Within B3PW91, the Au_{Cd} defect in CdHg3S4 [No. 31] (1/4 substitution) (remark: doubtful: the run may have ended in a false, metastable or unconverged electronic or spin state) is found to have a computed widest gap near the Fermi level of 0.275 eV, a computed gap between filled and empty levels of 0.275 eV, a net spin moment of the cell of 3 μB and a largest spin moment on one atom of 0.301 μB. Within v2-sregTM, Y8GeAs4S3 [No. 166] is found to have a density of states within about 0.4 eV of the Fermi level of 0.235 states/eV per atom. NbW3Se7Te [No. 156] was studied in mBEEF, where its density of states within about 0.4 eV of the Fermi level equals 0.294 states/eV per atom. Within DFT-HSE06, Nb2Co2GaSb [No. 122] is found to have a computed band gap of 1.26 eV. Experimentally, Si0.8Ge0.2 (alloy, amorphous) has an optical gap of 1.62 eV (film, hydrogenated (a-Si1-xGex:H), glow discharge). GeSi4 [No. 88] was studied in DFT-HSE06, where its computed widest gap near the Fermi level equals 1.110 eV and its computed gap between filled and empty levels equals 1.110 eV. SrCaNCl [R3m] was studied in DFT-PBEsol, where its bulk modulus equals 58 GPa. The (010) face of Y3Cu4Zn2 [No. 12] (8.5 Å thick film) was studied in DFT-HSE06, where its work function equals 3.42 eV. Within DFT-PBEsol, the (110) face of Nb2CrRu [No. 123] (4.4 Å thick film) is found to have a net moment of 0.27 μB/atom. Ga substituting for Sn (site 1 of 2) in a sheet of Sn3Se4 (1 in 12) was studied in DFT-r2SCAN (remark: doubtful: the cells may differ in a second way, such as a distortion that only some of them made, so their differences needn't come from the stated change), where its lattice constant a equals 3.965 Å, its height between the outermost atoms equals 11.06 Å, its mean distance from the doped site to its 6 nearest neighbours equals 2.682 Å and its change in area per atom equals -3.930 %. Hf5Ru4Ni [No. 123] was studied in DFT-PBEsol, where its density of states within about 0.2 eV of the Fermi level equals 0.604 states/eV per atom. Within DFT-PBEsol, the (110) face of NbNiAl2 [No. 123] (4.0 Å thick film) (remark: doubtful) is found to have a density of states within about 0.2 eV of the Fermi level of 0.534 states/eV per atom. Within DFT-PBEsol, Ta6Co7 [R-3m] is found to have a lowest optical phonon at the zone centre (negative if imaginary) of 53.74 cm⁻¹. Within r2SCAN+SOC, the neutral V_{Hf} defect (14-fold site) in Hf2Pd2Cu2InGa [No. 115] (32 atoms/cell) is found to have a density of states within about 0.4 eV of the Fermi level of 0.406 states/eV per atom. Within DFT-HSE06, Y3AlN [No. 63] (remark: doubtful: it includes the strain energy of another functional's geometry) is found to have an energy of formation of -0.93 eV/atom. Within DFT (LDA), a neutral O interstitial in CaMg8Al4 [C2/m] (26-atom cell, from the pure elements) (remark: doubtful: it includes the strain energy of another functional's geometry) is found to have a defect formation energy of -5.43 eV. Within TM, the Cu_{Ir} defect in Mg4IrZn [No. 140] (1/8 substitution) is found to have a density of states within about 0.4 eV of the Fermi level of 0.405 states/eV per atom. The (100) face of HfFeGe [No. 139] (3.7 Å thick film) was studied in mBEEF (remark: doubtful: it includes the strain energy of another functional's geometry), where its surface energy equals 2.20 J/m2. The neutral V_{Co} defect in TaMnCo2 [No. 225] (32 atoms/cell) was studied in DFT-r2SCAN, where its density of states within about 0.4 eV of the Fermi level equals 0.462 states/eV per atom, its spin polarisation near the Fermi level equals 67.38 %, its net spin moment of the cell equals 45.13 μB and its largest spin moment on one atom equals 3.643 μB. The neutral V_{Te} defect in PuNTe [No. 129] (relative to the pure elements, supercell of 24 atoms) was studied in SevenNet-l3i5 (machine-learned potential) (remark: doubtful: it includes the strain energy of another functional's geometry), where its defect formation energy equals 1.22 eV. The (010) face of Sc4GaN5 [No. 71] (8.9 Å thick film) was studied in DFT-r2SCAN, where its mean distance to the nearest neighbour equals 2.173 Å, its distance between the film's outermost nuclei equals 6.792 Å and its shortest distance between two atoms equals 2.130 Å. Within HSE03, the Bi_{Te} defect (next to 2 Pt and 1 Sn) in SnPtS2Te2 [No. 44] (1/8 substitution) is found to have a density of states within about 0.4 eV of the Fermi level of 0.182 states/eV per atom. The Pb_{Ag} defect in Rb5AgO2Te [No. 123] (1/4 substitution) was studied in DFT-r2SCAN, where its net spin moment of the cell equals 1 μB and its largest spin moment on one atom equals 0.066 μB. Within vdW-DF-C09, the (110) face of PbZrF6 (lead hexafluorozirconate) [No. 67] (12.5 Å thick film) is found to have an ionization energy of 8.43 eV. The Ge_{Si} defect (site 3 of 3) in La2MnIr3Si4 [No. 21] (1/12 substitution) was studied in DFT-PBEsol, where its density of states within about 0.4 eV of the Fermi level equals 0.684 states/eV per atom, its spin polarisation near the Fermi level equals -12.87 %, its net spin moment of the cell equals 6.783 μB and its largest spin moment on one atom equals 2.354 μB.